| Compound | Case | Method | Remark | Result |
|---|---|---|---|---|
| gaseous [V(OiPr)4]2 | - | PBE0-D3(BJ) | a ground state's spin is unsure | minimum V-O distance from the central atom to a ligand 1.763 Å; upper end of the range of central V to ligand O distances 2.123 Å; IAO partial charge of the central V atom 1.51 e; QTAIM atomic charge q(V) at the central atom 2.20 e; central atom–central atom distance 3.181 Å |
| gaseous V(OH)4 | name: tetrahydroxovanadium | ωB97X-D3(BJ) | - | shortest centre–ligand V–O bond distance 1.769 Å; longest center-to-ligand V–O distance 1.781 Å; smallest O–V–O valence angle 102 °; largest O–V–O bond angle 113 ° |